formula, system, theory, remark, result
free-standing (111) slab of monoclinic (P21/c) ZrO2 with 3 cation layers, H2O coverage of 4 per 49 Å² on each side, HSE06 on r²SCAN+rVV10 geometries, the same calculation in r2SCAN+rVV10 missed its lab check, "surface energy per unit area (mean of both faces, relative to the crystal and free H2O at 0 K) -0.08 J/m²; binding energy per adsorbed H2O relative to the pristine film (negative for favorable binding) -1.010 eV"
nonpolar o-phase (Pbcn) Hf0.5Zr0.5O2 (010) film with 6 layers of metal ions and vacuum on both sides, "4.9 x 5.7 x 5.2 Å reference cell for hkl, interleaved Hf and Zr planes, top and bottom surfaces each with 2 H2O adsorbed per 26 Å² cell", r²SCAN on r²SCAN+rVV10 geometries, the same calculation in r2SCAN+rVV10 missed its lab check; it may have no barrier to the lower form; only metastable, "surface energy per unit area (mean of both faces, relative to the crystal and free H2O at 0 K) -0.11 J/m²; binding energy per adsorbed H2O relative to the pristine film (negative for favorable binding) -1.235 eV"
free-standing (-111) slab of monoclinic (P21/c) HfO2 with 4 cation layers, clean surface, LDA on r²SCAN+rVV10 geometries, not checked against measurements, surface energy per unit area (mean of both faces) 1.40 J/m²; E − E(bulk monoclinic P21/c) 474.3 meV per cation; size of the vacuum-level shift from one face to the other 0.00 eV
free-standing (110)-cut membrane of rutile-structured TiO2 (P42/mnm) comprising 4 cationic layers, "2×1 lateral supercell (A = 38 Å²), top and bottom surfaces each carrying 4 H2O", PBEsol on r²SCAN+rVV10 geometries, the same calculation in r2SCAN+rVV10 missed its lab check, "surface energy per unit area (mean of both faces, relative to the crystal and free H2O at 0 K) -0.84 J/m²; binding energy per adsorbed H2O relative to the pristine film (negative for favorable binding) -0.812 eV"
"wurtzite ZnO (11-20) slab model (space group P63mc, 10 cation layers, no substrate)", H2O coverage of 3 per 29 Å² on each side, one-shot HSE06 on r²SCAN+rVV10 orbitals and geometries, the same calculation in r2SCAN+rVV10 missed its lab check, "surface energy per unit area (mean of both faces, relative to the crystal and free H2O at 0 K) -0.41 J/m²; binding energy per adsorbed H2O relative to the pristine film (negative for favorable binding) -0.876 eV"
(010)-cut slab of θ-Al2O3 (C2/m) with 5 cationic layers and vacuum on both sides, "indices based on a 11.8 × 2.9 × 5.6 Å unit cell, bare surfaces", r²SCAN on r²SCAN+rVV10 geometries, not checked against measurements; it may have no barrier to the lower form; only metastable, "surface energy per unit area (mean of both faces) 2.27 J/m²; energy relative to the bulk α (corundum, R-3c) phase 961.4 meV per cation; size of the vacuum-level shift from one face to the other 0.94 eV"
"β-Ga2O3 film (C2/m phase, (001) orientation, free-standing, 6 cation layers)", "hkl for a 12.2 × 3.0 × 5.8 Å cell, 2×1 in-plane cell, +4 H2O per face per 37 Å²", r²SCAN+rVV10, this method missed its lab check, "surface energy per unit area (mean of both faces, relative to the crystal and free H2O at 0 K) -0.84 J/m²; binding energy per adsorbed H2O relative to the pristine film (negative for favorable binding) -1.574 eV"